Q: What does r²SCAN+rVV10 give for fluorinated anatase TiO2(101), with 5.2 terminal F and 5.2 bridging F per nm², after adsorbing 1.7 HF per nm² (1.16 nm² cell) (remark: a rebuilt layer, which a real surface needn't reach; from a provisional projection)?
A: The mean F-Ti ICOHP for added F bonded to 1 Ti is -6.53 eV and the average F–Ti ICOBI of added F atoms coordinated to 1 Ti is 1.01.